DFT results

crystal; space group; functional; K0 [GPa]
Sc2PdSi3; Fmmm, No. 69; r2SCAN; 114
Ni2ZrSnO6; R3, No. 146; r2SCAN+U; 190
Cs2CO3; P21/c; r2SCAN; 22
LaRh; P6_3/mmc, No. 194; r2SCAN; 85
Y4NiSe3; Cmmm, No. 65; r2SCAN; 72
SrTi4O8; P-1, No. 2; r2SCAN+U; 84
Sc4MgRuGa2; R-3m; r2SCAN; 87
Ca2Ni3IrGa4; P-4m2, No. 115; r2SCAN; 105
NbAuGa; P2_1/m, No. 11; r2SCAN; 149
Ti3WB4; Pm, No. 6; r2SCAN; 253
ScTi5Ru6; Immm; r2SCAN; 215
AgMg2F5; Cmcm, No. 63; r2SCAN; 77
Sr2Ir2Cu; Immm, No. 71; r2SCAN; 89
Ho2O2S (holmium oxysulfide); P-3m1, No. 164; r2SCAN; 134
Y2PtGe2; C2/m, No. 12; r2SCAN; 103
Ba3Fe2RhO9; P6_3mc, No. 186; r2SCAN+U; 124
ScTa2S4; Imm2; r2SCAN; 109
Ti3Zn2Ga; Cmmm, No. 65; r2SCAN; 118
V3Cr2Mn; P4/mmm, No. 123; r2SCAN; 115
La2Ag3Zn4Ga; P-4m2; r2SCAN; 76
Zr8Pd3In; P4/mmm, No. 123; r2SCAN; 120
TiRh4Zn2Sn; P4/mmm, No. 123; r2SCAN; 202
TbNiSi2; Cmcm, No. 63; r2SCAN; 132
MgIr2In; Fm-3m, No. 225; r2SCAN; 185
C14H7NaO8; P-1, No. 2; r2SCAN+rVV10; 23
Mn2Ru3Ga; Cmmm; r2SCAN; 214
SrCa2Cu2Si2; R-3m, No. 166; r2SCAN; 34
Sc3Al2B2; Cmmm, No. 65; r2SCAN; 110
Zn4In2O7; P6_3/mmc, No. 194; r2SCAN; 151
Mg4Ir2B3; C2/m, No. 12; r2SCAN; 133
Y6RuI10; P-1; r2SCAN+rVV10; 21
MgPt(BO3)2; R-3, No. 148; r2SCAN; 165